Computed values

Compound; System; Theory; Remark; Result
a Ga dangling bond (backed by three N) near the interface of SiO2 on the polar faces of GaN; 0.6 Å into the GaN from interface 1, the Ga face, (0001), of GaN against SiO2; HSE06; "one site in one model; this method failed its lab check on Si and SiC"; thermodynamic charge transition level ε(+1/0) referenced to the GaN valence band maximum 2.93 eV
interstitial H near the interface of Al2O3 on GaN(0001); 5.1 Å into the amorphous Al2O3 from interface 1, the Ga face, (0001), of GaN against Al2O3, bonded to 1 O at charge +1, bonded to 1 Al at charge -1; HISS; "one site in one model; a metastable level in HSE06; the H stays a proton, with its electrons on the stack's own atoms; the same calculation in HSE06 missed its lab check"; thermodynamic charge transition level ε(0/-1) referenced to the GaN valence band maximum 1.51 eV